Within RPBE, V on Co's site in CoSi (space group P213) (remark: it's magnetic in only some functionals) is found to have a μ_V of the defect atom (local, > 0 if aligned with the cell moment) of 1.05 Bohr magnetons.
A vanadium-on-nickel substitution in AlNi (space group Pm-3m, #221) was studied in RPBE, where its μ_V of the defect atom (local, > 0 if aligned with the cell moment) equals 1.76 Bohr magnetons.
Within PBEsol, V on Cu's site in Cu (space group Fm-3m) is found to have a μ_V of the defect atom (local, > 0 if aligned with the cell moment) of 1.43 Bohr magnetons.
A vanadium-on-copper substitution in Al2Cu (space group I4/mcm, #140) was studied in RPBE (remark: it's magnetic in only some functionals), where its μ_V of the defect atom (local, > 0 if aligned with the cell moment) equals 0.00 Bohr magnetons.